DFT results

Ta4Cr2C3 (P3m1), point defect V(Cr)⁰ (site 1 of 2), 36-atom supercell, elemental reference states
functional: GAM
remark: doubtful: it includes the strain energy of another functional's geometry
defect formation energy: 3.83 eV

anti-K2NiF4-type K4OBr2, point defect H(i)⁰, 35-atom supercell, elemental reference states
functional: r2SCAN meta-GGA
defect formation energy: 0.24 eV

Fe2Pd8Au (C2/m), (100) surface, 13.2 Å film
functional: HSE12
remark: doubtful
electron spin polarization in an energy window around EF: -30.66 %

InBi4Te7 (P-3m1)
functional: HSE06+D3(BJ)
formation energy: -0.26 eV/atom

ramsdellite-type titanium dioxide(100) slab, film 14.1 angstroms in thickness
functional: DFT (PBEsol)
ionization potential: 8.02 eV
measured: TiO2 (phase not stated): ionisation energy 7.3 eV

Mn4PdNi5 (Pmmm)
functional: HSE12
remark: doubtful: it relaxed to a cell whose proportions differ from the given one's by over 8%
net spin moment: 2.11 Bohr magnetons per atom

NbMo2SSe5, point defect V(Se)⁰ (site 1 of 5) in a sheet, periodic cell with 27 atoms
functional: HSE06 hybrid DFT
density of states within about 0.4 eV of the Fermi energy: 0.238 states/eV per atom

TaMo3Ge7Si (Pm), point defect W(Mo) (next to 9 Ge), site fraction 1/6
functional: HSE06 hybrid DFT
density of states within about 0.4 eV of the Fermi energy: 0.167 states/eV per atom

M-type lutetium tantalate, point defect Ru(Lu), site fraction 1/4
functional: BLYP
computed energy gap between occupied and unoccupied states: 0.120 eV

Hf4ZrCo5(110) slab (P4/mmm), film 8.8 angstroms in thickness
functional: DFT (PBEsol)
remark: doubtful
density of states within about 0.2 eV of the Fermi energy: 0.736 states/eV per atom
largest local magnetic moment (spin contribution): 0.000 μ_B

NbGeTe4 (Cmc21)
functional: rVV10
density of states within about 0.4 eV of the Fermi energy: 0.474 states/eV per atom

La2Au4Al3Si (P-4m2), point defect Zn(Au) (site 1 of 3), site fraction 1/16
functional: WC
density of states within about 0.4 eV of the Fermi energy: 0.490 states/eV per atom